Simulation summary

Task: estimate the DFT-r2SCAN result for ZnPdScO$_{4}$ (zinc palladium scandium oxide) (C2/c).
Answer: largest phonon frequency in the Brillouin zone 636 cm⁻¹, ω$_{LO}$,max at Γ 625 cm⁻¹, DOS-weighted average phonon frequency ω$_{av}$ 341 cm⁻¹, Debye temp. (from avg. phonon frequency) 654 K, maximum phonon gap width Δω$_{max}$ 0 cm⁻¹ and vibrational zero-point energy 63.4 meV/atom

Q: What does DFT-r2SCAN give for Si2BAs (I-42d) (remark: may be too low, without LO-TO splitting)?
A: The largest phonon frequency in the Brillouin zone is 755 cm⁻¹.

Task: estimate the DFT-r2SCAN result for TaNb$_{3}$P$_{6}$O$_{24}$ (R3) (remark: has imaginary modes; may be too low, without LO-TO splitting).
Answer: largest phonon frequency in the Brillouin zone 1197 cm⁻¹

Q: What does DFT-r2SCAN give for BaGe$_{2}$P$_{2}$ (P4$_{2}$mc)?
A: The largest phonon frequency in the Brillouin zone is 374 cm⁻¹, the ω$_{LO}$,max at Γ is 369 cm⁻¹, the DOS-weighted average phonon frequency ω$_{av}$ is 189 cm⁻¹, the Debye temp. (from avg. phonon frequency) is 363 K, the maximum phonon gap width Δω$_{max}$ is 48 cm⁻¹ and the vibrational zero-point energy is 35.2 meV/atom.

Q: What does DFT-r2SCAN give for TlAs$_{2}$O$_{6}$ (P$\bar{3}$1m)?
A: The largest phonon frequency in the Brillouin zone is 757 cm⁻¹, the ω$_{LO}$,max at Γ is 747 cm⁻¹, the DOS-weighted average phonon frequency ω$_{av}$ is 411 cm⁻¹, the Debye temp. (from avg. phonon frequency) is 789 K, the maximum phonon gap width Δω$_{max}$ is 14 cm⁻¹ and the vibrational zero-point energy is 76.5 meV/atom.

Task: estimate the DFT-r2SCAN result for ZnBe2S3 (Fdd2).
Answer: largest phonon frequency in the Brillouin zone 622 cm⁻¹, ω$_{LO}$,max at Γ 622 cm⁻¹, DOS-weighted average phonon frequency ω$_{av}$ 335 cm⁻¹, Debye temp. (from avg. phonon frequency) 643 K, maximum phonon gap width Δω$_{max}$ 95 cm⁻¹ and vibrational zero-point energy 62.3 meV/atom

Q: What does r2SCAN+U give for Sr$_{3}$MnTiO$_{7}$ (strontium manganese titanium oxide) (I4mm)?
A: The largest phonon frequency in the Brillouin zone is 858 cm⁻¹, the ω$_{LO}$,max at Γ is 712 cm⁻¹, the DOS-weighted average phonon frequency ω$_{av}$ is 314 cm⁻¹, the Debye temp. (from avg. phonon frequency) is 602 K, the maximum phonon gap width Δω$_{max}$ is 29 cm⁻¹ and the vibrational zero-point energy is 58.3 meV/atom.

Task: estimate the r2SCAN+rVV10 result for Ca$_{3}$EuBr$_{8}$ (calcium europium bromide) (R$\bar{3}$m).
Answer: largest phonon frequency in the Brillouin zone 247 cm⁻¹, DOS-weighted average phonon frequency ω$_{av}$ 116 cm⁻¹, Debye temp. (from avg. phonon frequency) 223 K, maximum phonon gap width Δω$_{max}$ 0 cm⁻¹, vibrational zero-point energy 21.6 meV/atom and specific heat at constant volume at 298 K 0.318 J/(g K)

Q: What does r2SCAN+U give for CoPtIrO$_{6}$ (cobalt platinum iridium oxide) (P$\bar{3}$1c) (remark: may be too low, without LO-TO splitting)?
A: The largest phonon frequency in the Brillouin zone is 658 cm⁻¹.

Q: What does r2SCAN+rVV10 give for ordered InTe$_{0.5}$S$_{2.5}$ (P1)?
A: The largest phonon frequency in the Brillouin zone is 380 cm⁻¹, the ω$_{LO}$,max at Γ is 380 cm⁻¹, the DOS-weighted average phonon frequency ω$_{av}$ is 185 cm⁻¹, the Debye temp. (from avg. phonon frequency) is 356 K, the maximum phonon gap width Δω$_{max}$ is 19 cm⁻¹ and the vibrational zero-point energy is 34.5 meV/atom.

Task: estimate the r2SCAN+U result for Mg$_{2}$ScMoO$_{6}$ (magnesium scandium molybdenum oxide) (P1).
Answer: largest phonon frequency in the Brillouin zone 817 cm⁻¹, ω$_{LO}$,max at Γ 817 cm⁻¹, DOS-weighted average phonon frequency ω$_{av}$ 380 cm⁻¹, Debye temp. (from avg. phonon frequency) 729 K, maximum phonon gap width Δω$_{max}$ 54 cm⁻¹ and vibrational zero-point energy 70.7 meV/atom

Task: estimate the r2SCAN+rVV10 result for Cr$_{2}$TiTe$_{4}$ (chromium titanium telluride) (C2/m) (remark: may be too low, without LO-TO splitting).
Answer: largest phonon frequency in the Brillouin zone 243 cm⁻¹

Q: What does DFT-r2SCAN give for BaAg$_{2}$O$_{3}$ (barium silver oxide) (Pmmn) (remark: has imaginary modes; may be too low, without LO-TO splitting)?
A: The largest phonon frequency in the Brillouin zone is 535 cm⁻¹.

Q: What does DFT-r2SCAN give for SrMgO$_{2}$ (strontium magnesium oxide) (Pnma)?
A: The largest phonon frequency in the Brillouin zone is 687 cm⁻¹, the ω$_{LO}$,max at Γ is 687 cm⁻¹, the DOS-weighted average phonon frequency ω$_{av}$ is 315 cm⁻¹, the Debye temp. (from avg. phonon frequency) is 605 K, the maximum phonon gap width Δω$_{max}$ is 0 cm⁻¹ and the vibrational zero-point energy is 58.6 meV/atom.

Task: estimate the DFT-r2SCAN result for GaBiCaB$_{2}$O$_{7}$ (Cmm2).
Answer: largest phonon frequency in the Brillouin zone 1214 cm⁻¹, ω$_{LO}$,max at Γ 1214 cm⁻¹, DOS-weighted average phonon frequency ω$_{av}$ 467 cm⁻¹, Debye temp. (from avg. phonon frequency) 895 K, maximum phonon gap width Δω$_{max}$ 35 cm⁻¹ and vibrational zero-point energy 86.8 meV/atom

Task: estimate the DFT-r2SCAN result for SrB$_{2}$S$_{4}$ (Cccm).
Answer: largest phonon frequency in the Brillouin zone 795 cm⁻¹, DOS-weighted average phonon frequency ω$_{av}$ 345 cm⁻¹, Debye temp. (from avg. phonon frequency) 662 K, maximum phonon gap width Δω$_{max}$ 138 cm⁻¹, vibrational zero-point energy 64.2 meV/atom and specific heat at constant volume at 298 K 0.567 J/(g K)

Task: estimate the r2SCAN+rVV10 result for Ag$_{2}$FeSnSe$_{4}$ (silver iron tin selenide) (Pmn2$_{1}$) (remark: may be too low, without LO-TO splitting).
Answer: largest phonon frequency in the Brillouin zone 252 cm⁻¹

Q: What does DFT-r2SCAN give for SrLaIrO$_{6}$ (strontium lanthanum iridium oxide) (P$\bar{3}$1c) (remark: has imaginary modes; may be too low, without LO-TO splitting)?
A: The largest phonon frequency in the Brillouin zone is 729 cm⁻¹.

Q: What does DFT-r2SCAN give for CaSe$_{2}$ (calcium selenide) (I4/mcm)?
A: The largest phonon frequency in the Brillouin zone is 272 cm⁻¹, the DOS-weighted average phonon frequency ω$_{av}$ is 143 cm⁻¹, the Debye temp. (from avg. phonon frequency) is 274 K, the maximum phonon gap width Δω$_{max}$ is 14 cm⁻¹, the vibrational zero-point energy is 26.6 meV/atom and the specific heat at constant volume at 298 K is 0.361 J/(g K).

Q: What does DFT-r2SCAN give for KIn3Cr2O8(OH)6 (R-3m)?
A: The largest phonon frequency in the Brillouin zone is 3628 cm⁻¹, the ω$_{LO}$,max at Γ is 3623 cm⁻¹, the DOS-weighted average phonon frequency ω$_{av}$ is 669 cm⁻¹, the Debye temp. (from avg. phonon frequency) is 1283 K, the maximum phonon gap width Δω$_{max}$ is 2534 cm⁻¹ and the vibrational zero-point energy is 124.4 meV/atom.

Q: What does DFT-r2SCAN give for antiperovskite InY$_{3}$C (remark: may be too low, without LO-TO splitting)?
A: The largest phonon frequency in the Brillouin zone is 511 cm⁻¹.

Q: What does DFT-r2SCAN give for Ba(BrO3)2·H2O (C2/c)?
A: The largest phonon frequency in the Brillouin zone is 3670 cm⁻¹, the ω$_{LO}$,max at Γ is 3670 cm⁻¹, the DOS-weighted average phonon frequency ω$_{av}$ is 553 cm⁻¹, the Debye temp. (from avg. phonon frequency) is 1060 K, the maximum phonon gap width Δω$_{max}$ is 1970 cm⁻¹ and the vibrational zero-point energy is 102.8 meV/atom.

Q: What does r2SCAN+U give for Ag$_{7}$NiF$_{12}$ (silver nickel fluoride) (R$\bar{3}$) (remark: may be too low, without LO-TO splitting)?
A: The largest phonon frequency in the Brillouin zone is 404 cm⁻¹.

Q: What does DFT-r2SCAN give for Dy$_{2}$ZnS$_{2}$O$_{14}$Te$_{2}$ (P$\bar{1}$)?
A: The largest phonon frequency in the Brillouin zone is 1229 cm⁻¹, the ω$_{LO}$,max at Γ is 1229 cm⁻¹, the DOS-weighted average phonon frequency ω$_{av}$ is 423 cm⁻¹, the Debye temp. (from avg. phonon frequency) is 811 K, the maximum phonon gap width Δω$_{max}$ is 202 cm⁻¹ and the vibrational zero-point energy is 78.7 meV/atom.

Q: What does r2SCAN+rVV10 give for HgCdTeS (R3m) (remark: may be too low, without LO-TO splitting)?
A: The largest phonon frequency in the Brillouin zone is 265 cm⁻¹.

Q: What does DFT-r2SCAN give for ErBi2O4Br (P4/mmm, no. 123)?
A: The largest phonon frequency in the Brillouin zone is 590 cm⁻¹, the DOS-weighted average phonon frequency ω$_{av}$ is 254 cm⁻¹, the Debye temp. (from avg. phonon frequency) is 486 K, the maximum phonon gap width Δω$_{max}$ is 0 cm⁻¹, the vibrational zero-point energy is 47.2 meV/atom and the specific heat at constant volume at 298 K is 0.234 J/(g K).

Task: estimate the DFT-r2SCAN result for Ag$_{2}$Y$_{2}$SeS$_{3}$ (Cm).
Answer: largest phonon frequency in the Brillouin zone 319 cm⁻¹, ω$_{LO}$,max at Γ 319 cm⁻¹, DOS-weighted average phonon frequency ω$_{av}$ 154 cm⁻¹, Debye temp. (from avg. phonon frequency) 295 K, maximum phonon gap width Δω$_{max}$ 0 cm⁻¹ and vibrational zero-point energy 28.6 meV/atom

Task: estimate the r2SCAN+rVV10 result for ordered CaSe$_{0.8}$S$_{0.2}$ (Immm).
Answer: largest phonon frequency in the Brillouin zone 302 cm⁻¹, ω$_{LO}$,max at Γ 302 cm⁻¹, DOS-weighted average phonon frequency ω$_{av}$ 164 cm⁻¹, Debye temp. (from avg. phonon frequency) 315 K, maximum phonon gap width Δω$_{max}$ 0 cm⁻¹ and vibrational zero-point energy 30.5 meV/atom

Q: What does DFT-r2SCAN give for defect chalcopyrite HgAl2Se4 (I-4)?
A: The largest phonon frequency in the Brillouin zone is 396 cm⁻¹, the ω$_{LO}$,max at Γ is 392 cm⁻¹, the DOS-weighted average phonon frequency ω$_{av}$ is 181 cm⁻¹, the Debye temp. (from avg. phonon frequency) is 347 K, the maximum phonon gap width Δω$_{max}$ is 96 cm⁻¹ and the vibrational zero-point energy is 33.6 meV/atom.

Q: What does r2SCAN+rVV10 give for Ba$_{2}$MgZnAs$_{4}$ (barium magnesium zinc arsenide) (I$\bar{4}$m2) (remark: has imaginary modes; may be too low, without LO-TO splitting)?
A: The largest phonon frequency in the Brillouin zone is 317 cm⁻¹.

Task: estimate the DFT-r2SCAN result for beta′-Mo$_{3}$Gd$_{2}$O$_{12}$.
Answer: largest phonon frequency in the Brillouin zone 999 cm⁻¹, ω$_{LO}$,max at Γ 997 cm⁻¹, DOS-weighted average phonon frequency ω$_{av}$ 368 cm⁻¹, Debye temp. (from avg. phonon frequency) 705 K, maximum phonon gap width Δω$_{max}$ 335 cm⁻¹ and vibrational zero-point energy 68.4 meV/atom

Q: What does DFT-r2SCAN give for B2 PdSc?
A: The largest phonon frequency in the Brillouin zone is 273 cm⁻¹, the DOS-weighted average phonon frequency ω$_{av}$ is 133 cm⁻¹, the Debye temp. (from avg. phonon frequency) is 255 K, the maximum phonon gap width Δω$_{max}$ is 21 cm⁻¹, the vibrational zero-point energy is 24.7 meV/atom and the specific heat at constant volume at 298 K is 0.316 J/(g K).
Experiment gives it a Debye temperature of 310 K (CsCl type, calorimetric, extrapolated to 0 K).